Simulation summary

Mn3Cr2Ti(PO4)6 (P1)
functional: r²SCAN+U
elastic stiffness C24: -5.7 GPa
elastic stiffness C25: -15.5 GPa
elastic stiffness C26: -12.0 GPa
elastic stiffness C34: -8.9 GPa
elastic stiffness C35: -15.0 GPa
elastic stiffness C36: -7.5 GPa

C12H8Cl2N2Pb (C2/c)
functional: r²SCAN+rVV10
conduction-band density-of-states effective mass: 1.7 m0
effective density of states at the conduction band edge at 300 K: 5.8e+19 cm⁻³
energy separation to the next conduction band: 0.46 eV
effective mass of a hole (m*h): 4.0 m0
hole density-of-states effective mass: 5.7 m0
valence-band effective DOS at 300 K: 3.4e+20 cm⁻³

CaPb2TeO6 (P21/c)
functional: r²SCAN shifted to the HSE06 gap
refractive index nb at 589 nm: 2.20
refractive index at 589 nm at 22° to the c axis: 2.22
principal refractive index at 589 nm (13° from a): 2.25

potassium nickel sulfide (KNi2S2) (I4/mmm)
functional: DFT (r2SCAN)
DOS at the Fermi level: 0.58 per eV per atom

zirconium cobalt phosphide (ZrCoP) (Pnma)
functional: DFT (r2SCAN)
Zr-site Vzz: -3.81 ×10²¹ V/m²
EFG asymmetry parameter η at the Zr site: 0.13
abs(CQ) for Zr: 16.2 MHz
highest-frequency Zr NQR line: 4.85 MHz
Co-site Vzz: 1.95 ×10²¹ V/m²
EFG asymmetry parameter η at the Co site: 0.29

YZn11 intermetallic (I41/amd)
functional: DFT (r2SCAN)
elastic stiffness C11: 177 GPa
elastic stiffness C12: 60.8 GPa
elastic stiffness C13: 51.1 GPa
elastic stiffness C33: 190 GPa
elastic stiffness C44: 49.6 GPa
elastic stiffness C66: 45.0 GPa

MgCuAl3 intermetallic (P21/m)
functional: DFT (r2SCAN)
average Bader charge of Mg: 1.50 e
average Bader charge of Cu: -2.21 e
average Bader charge of Al: 0.23 e

francium palladium fluoride (FrPdF5) (Imma)
functional: r²SCAN shifted to the HSE06 gap
n∞: 1.74
ion-clamped dielectric constant: 3.04
n at 589 nm: 1.85
Δn (long-wavelength limit): 0.079
optical anisotropy Δn (589 nm): 0.202
direct absorption edge (α = 1 μm⁻¹): 2.64 eV

lanthanum palladium silicide (La2Pd12Si7) (P-3)
functional: DFT (r2SCAN)
volume: 16.2 Å³ per atom

KAlSiS4 (I-4)
functional: r²SCAN+rVV10
formation enthalpy: -1.14 eV atom⁻¹

FrNiTiOF5 (Imma)
functional: r²SCAN+U
NN Ti–O separation: 1.86 Å
NN Ti–F separation: 1.94 Å
NN Ni–F separation: 1.99 Å
NN Fr–F separation: 3.14 Å

V12Al3As (Pmmm)
functional: DFT (r2SCAN)
mean Bader basin volume V_Bader of V: 12.9 Å³
mean Bader basin volume V_Bader of Al: 14.8 Å³
mean Bader basin volume V_Bader of As: 19.1 Å³